* Ag1 K3 O2 Rb2 Te1 (space group Pmm2): LDA (remark: doubtful: it includes the strain energy of another functional's geometry) ΔEf -1.1 eV atom⁻¹
* Mo1 Ru3 Si4 (space group R3): HSE (remark: without LO-TO splitting) maximum zone-center phonon frequency (no LO-TO splitting) 448 cm-1